Simulation summary

1. reaction Ir(CH2CHCHCH2)(Cp)* + O* → Ir(CH2CHCCH2)(Cp)* + OH* on Ir(211): rev-vdW-DF2 (remark: this method puts whole depositions too far uphill) reaction energy with each species adsorbed separately -1.00 eV
2. CaF2 in No. 225, Ca vacancy adjacent to a H interstitial, ground-state structure at each charge state q: HSEsol (remark: not checked against measurements) relaxation volume for q = -1, E_F at the VBM 9.4 Å³, relaxation volume ΔV_rel of the -1 charge state, Fermi energy at the conduction band edge -1.7 Å³, biaxial strain coefficient of the defect formation energy ((001) plane, tensile positive), lowest value over all orientations, charge state -1, Fermi energy at the valence-band edge -109 meV/%, largest (most positive) strain derivative of the formation energy among defect orientations, (001) biaxial tension, charge state -1, Fermi level at the valence band maximum -61 meV/%, dE_f/dε for uniaxial stress ∥ [110] (ε > 0 in tension, q = -1, E_F = E_VBM, min. over orientations) -33 meV/%, max. dE_f/dε over orientations (uniaxial stress ∥ [110], tensile ε > 0, q = -1, E_F = E_VBM) -16 meV/%
3. Be and Hf co-doped wurtzite AlN (8.33% and 8.33% of cation sites, respectively), zero external stress, random alloy modelled by one Al40Be4Hf4N48 SQS: r²SCAN (remark: the same calculation in r2SCAN+rVV10 missed its lab check) square of the thickness-mode electromechanical coupling factor k_t 6.3 %
4. gas-phase reaction PF3 + NH3 → PF2(NH2) + HF: PBE0-D3(BJ) (remark: not checked against measurements; the barrier from the reactants' complex may be much higher) apparent enthalpy barrier of the single step at 298 K, relative to infinitely separated reactants 97.5 kJ/mol, entropy of the transition state relative to the separated reactants at 298 K and 1 bar, single step -144 J/(mol K)
5. reconstructed, initially clean β-Ga2O3(010) slab with 2 F substituted for each of 5.1 O atoms per nm², reaction O(surface) + F2(g) → 2 F(surface) + 1/2 O2(g), periodic surface cell, 1.37 nm² in area: RPBE//r2SCAN+rVV10 (remark: not checked against measurements; a rebuilt layer, which a real surface needn't reach) mean ΔE_rxn from zero up to this coverage -4.36 eV
6. wurtzite GaN in No. 186, Ge-for-Ga substitution adjacent to a Ga vacancy, ground-state structure at each charge state q: r²SCAN (remark: not checked against measurements) min eig(P_ij), elastic dipole tensor, q = -1, E_F − E_VBM = 0 (positive for expansion) -0.9 eV, middle of the three eigenvalues of the elastic dipole P, charge state q = -1, Fermi level pinned at the VBM, P > 0 for expansion 1.8 eV, largest principal value of the elastic dipole tensor in charge state -1 with the Fermi level at the VBM (positive for lattice expansion) 1.8 eV
7. Ge(110) surface with each topmost Ge atom bonded to one H atom, etch step (*Ge)(*GeH)2GeH + H2O(g) + H2O(g) → (*Ge)(*GeH)GeH(OH) + *GeH2 + H2O(g) (H2O breaking the Ge-Ge chain bond, with a second H2O as the proton's relay), simulation box with 1.36 nm² in-plane area: r2SCAN+rVV10 (remark: its k-points omit Γ, so the gap may be too wide) slab HOMO energy vs. vacuum before the reaction step -4.97 eV, LUMO level of the slab before the etch step (E_vac = 0) -2.84 eV, slab HOMO energy vs. vacuum after reaction, with any gas-phase product removed -5.16 eV
8. 4H-SiC in No. 186, Zn-for-Si substitution, 4H polytype, charge 0, spin 1, on the hexagonal site of Si, about Cs symmetry, nucleus: C with 4 Si at 1.89 to 1.90 Å, 2.95 Å from the atom with the most spin: DD-PBE0 on HSE06 geometries ¹³C isotropic hyperfine parameter a_iso 5.42 MHz, dipolar ¹³C hyperfine coupling constant T (A∥ = a_iso + 2T) 2.80 MHz, atomic spin population (Voronoi partitioning) 0.050 electrons
9. a-HfO2 with a surface OH coverage of 6.7 per nm², reaction [C11H19O2]* + HfCl4 → Cl* + [C11H19O2]HfCl3* at a full inhibitor layer of 2,2,6,6-tetramethyl-3,5-heptanedione (enol) (bound by Hthd + OH* → C11H19O2* + H2O; 1.7 per nm²), surface cell area 1.19 nm², p = 10 Pa: transition-state theory on r2SCAN+rVV10 (remark: not checked against measurements; an unconfirmed saddle; one patch of a glass that a learned potential made; with estimated vibrations) Arrhenius activation energy E_a with the adsorbed state as initial state, T = 250 °C 0.17 eV, lg(A/s⁻¹) for the forward reaction of the adsorbed reactant, T = 250 °C 11.4, log10 of the rate constant from the adsorbed state in s⁻¹ at 250 °C 9.8, log10(r_fwd / s⁻¹) per site at 250 °C, reverse reaction neglected 0.5
10. step BF* + H* → HF* + B* on the (111) facet of Rh: harmonic transition-state theory on optB88-vdW//rev-vdW-DF2 (remark: the same calculation in rev-vdW-DF2 missed its lab check on barriers) log10 of the forward rate constant in s⁻¹ at 200 °C, per site at unit coverages -13.1, log10 of the forward rate constant in s⁻¹ at 300 °C, per site at unit coverages -8.4, log10 of the forward rate constant in s⁻¹ at 400 °C, per site at unit coverages -5.2, log10 of the site-normalized backward rate constant in s⁻¹ at unit coverages, 300 °C 9.6
11. Zn-substituted Pbca Hf0.5Zr0.5O2 (antipolar orthorhombic), Zn/(all cations) = 9.38%, compensating O vacancy site fraction = 4.69%, zero external stress, random alloy modelled by one Zr15Hf14Zn3O61 SQS: DFT-LDA (remark: not checked against measurements) energy relative to the polar orthorhombic Pca2_1 phase -10.4 meV per formula unit
12. the aqueous equilibrium [NbOF3(OH)(H2O)]⁻ + HF ⇌ [NbOF4(H2O)]⁻ + H2O: ωB97M-V/C-PCM//B3LYP-D4 with no outer waters (remark: not checked against measurements, and ωB97M-V/SMD's mean absolute error on binding constants is 8.1 log units) log K value for the reaction at 25 °C 8.6
13. β-Si3N4(0001) with 6.0 NH2 and 6.0 NH per nm², reaction N-Hf(NEtMe)3* + NH3 → N-Hf(NH2)(NEtMe)2* + HNEtMe (co-reactant's ligand exchange; following N-H* + Hf(NEtMe)4 → N-Hf(NEtMe)3* + HNEtMe; the grafted Hf is bonded to one NH and one NH2 of the surface), 1.50 nm² cell: RPBE//r2SCAN+rVV10 (remark: r2SCAN+rVV10 missed its lab check on barriers) E_a from the adsorbed state 1.17 eV, saddle-point energy relative to the separated reactants 0.76 eV, reverse barrier from the adsorbed products 0.25 eV
14. polar dissociation of an isolated SeO2Cl2 molecule to SeOCl2⁺ and O⁻ by electron impact: B2GP-PLYP-D3(BJ)//ωB97X-D3(BJ) (remark: not checked against measurements) 0 K thermochemical limit for the reaction 11.73 eV
15. gas-phase formation of TaHF4 and BH2F from TaF5 and BH3 via ligand exchange: PW6B95-D3(BJ)//ωB97X-D3(BJ) (remark: not checked against measurements) Δ_rH(298 K) 16.9 kJ/mol
16. HfSi2 in No. 63, C interstitial: RPBE + defect scattering theory (remark: not checked against measurements) isotropic average of the dilute-limit defect resistivity per at.% 39.7 μΩ cm per at.%
17. Si(100)-(2×1), with one H on each dimer atom, band of the skeletal bend at N bonded to two C and Hf (mixed with the skeletal bend at Hf bonded to three N and Si; the higher in wavenumber of 2 such; 2 modes per cell) at the reacting site after the step Si-H* + Hf(NEtMe)4 → Si-Hf(NEtMe)3* + HNEtMe, 1.2 nm² cell: r2SCAN+rVV10 (remark: not checked against measurements; this method's intensities are noisy on Si and Ge, and weak ones by twofold or more; the product may have lower forms) absolute IR intensity A per cell (E-field perpendicular to the surface) 9.6 km/mol
18. Ru(0001) + 5.3 O/nm² (adsorbed on the bare surface), reaction H2O(g) → O(surface) + H2(g), periodic surface cell, 0.76 nm² in area: RPBE//r2SCAN+rVV10 (remark: r2SCAN+rVV10 missed its lab check) mean ΔE_rxn from zero up to this coverage -0.09 eV
19. the reaction Ti(N(CH3)2)3(Cp)* → Ti(cyclo[CCHCHCHCH])(N(CH3)2)3* + H* on Al-terminated γ-TiAl(110): RPBE//rev-vdW-DF2 (remark: this method puts whole depositions too far uphill) reaction energy with each species adsorbed separately 0.02 eV
20. α-cristobalite SiO2(101) surface with 4.9 single silanol groups per nm², band of the O-H stretch of OH bonded to Si (the lower in wavenumber of 2 such; one mode per cell) at the reacting site after the step Hf-O-H* + HfCl4 → Hf-O-HfCl3* + HCl (earlier: HfCl4 binds at O-H and loses Cl as HCl, then H2O replaces the grafted group's Cl with OH, releasing HCl (three times)), computational cell 1.6 nm² in area: GGA-PBEsol (remark: not checked against measurements; the product may have lower forms) absolute IR intensity A per cell (E-field perpendicular to the surface) 6.1 km/mol
21. gaseous HfCp(NH2)3, name: triamido(cyclopentadienyl)hafnium: ωB97X-D3(BJ) largest angle subtended at Hf by two N atoms 113 deg
22. isolated system of one neutral oxygen atom and one neutral antimony atom, lowest-energy spin-unrestricted solution found: scalar-relativistic CCSD(T) (remark: unlike r2SCAN's) net unpaired electron count at an internuclear distance of 1 Å 1
23. clean (110) facet of Mo, Mo(C6H6)2 adsorbed on a full inhibitor layer of aniline (bound by aniline → C6H6N* + ½ H2; 2.6 per nm²), 1.54 nm² of surface per supercell: transition-state theory on rev-vdW-DF2//r2SCAN+rVV10 (remark: not checked against measurements; a structure isn't fully relaxed; with estimated vibrations) Arrhenius parameter E_a of molecular desorption at 250 °C 0.43 eV, log10[k_des,mol (s⁻¹)] at 150 °C 11.3, log10[k_des,mol (s⁻¹)] at 250 °C 12.3, log10[k_des,mol (s⁻¹)] at 350 °C 12.9
24. a-Al2O3 with a surface OH coverage of 7.2 per nm², reaction BCl3 → BCl2* + Cl*, 1.11 nm² of surface per supercell: optB88-vdW//r2SCAN+rVV10 (remark: not checked against measurements; one patch of a glass that a learned potential made; other bonds change too; the slab has a lower form) final-state energy with products adsorbed, relative to reactants at infinite separation -1.45 eV